Simulation summary

Within r2SCAN+D3(BJ), 1T-TiSe2 (space group P-3m1) is found to have a density of states within about 0.4 eV of the Fermi level of 0.300 states/eV per atom.
Within HSE06, Cu on the Au site in AlAuTa2 (space group Immm) (1 in 9) is found to have a density of states within about 0.4 eV of the Fermi level of 0.439 states/eV per atom.
CaPdIn (space group P31m) was studied in LDA, where its density of states within about 0.4 eV of the Fermi level equals 0.504 states/eV per atom.
BiIn3Te4 (space group I4/mmm) was studied in HSE06, where its density of states within about 0.4 eV of the Fermi level equals 0.416 states/eV per atom.
Within PBEsol, Cu2Zr3Y (space group P4mm) is found to have a density of states within about 0.4 eV of the Fermi level of 0.853 states/eV per atom, a shear modulus (Hill average) of 42.35 GPa, a Young's modulus (Hill average) of 111.0 GPa, an elastic constant C11 of 151.7 GPa, an elastic constant C12 of 60.43 GPa and an elastic constant C13 of 79.69 GPa.
NiPt3Co2 (space group P1) was studied in r2SCAN, where its density of states within about 0.4 eV of the Fermi level equals 0.818 states/eV per atom, its spin polarisation near the Fermi level equals -59.13 % and its largest spin moment on one atom equals 2.145 μB.
Neutral Ca on the Sc site (site 1 of 2) in Sc4CaSe5 (space group C2/m) (30-atom cell) was studied in r2SCAN, where its density of states within about 0.4 eV of the Fermi level equals 0.447 states/eV per atom.
Ge on the Al site in Al2Mo3W3 (space group R32) (1 in 8) was studied in HISS, where its density of states within about 0.4 eV of the Fermi level equals 0.325 states/eV per atom.
Within HSE06, Ni2CoSb (space group P4/mmm) is found to have a density of states within about 0.4 eV of the Fermi level of 0.500 states/eV per atom, a shear modulus (Hill average) of 88.24 GPa, a Young's modulus (Hill average) of 231.1 GPa, an elastic constant C11 of 313.4 GPa, an elastic constant C12 of 136.9 GPa and an elastic constant C13 of 152.0 GPa.
The neutral C vacancy in In3La9C2 (space group P-3m1) (28-atom cell) was studied in HSE06, where its density of states within about 0.4 eV of the Fermi level equals 0.709 states/eV per atom.
Within rVV10, a neutral Sn-on-Se antisite (site 1 of 4) in SnPtSe4 (space group P-3m1) (48-atom cell) is found to have a density of states within about 0.4 eV of the Fermi level of 0.277 states/eV per atom.
A neutral O vacancy (next to 2 Pd and 1 Sb) in Pd3SbO8 (space group R-3m) (24-atom cell) was studied in PBEsol (remark: doubtful: the average over energy may be far from the value at the Fermi level itself, and can even change the other way), where its density of states within about 0.4 eV of the Fermi level equals 0.300 states/eV per atom.